Computed values

compound  symmetry  theory  E_surf [J/m²]
Li3I2Br(001) surface  Cmc2_1  r²SCAN+rVV10  0.26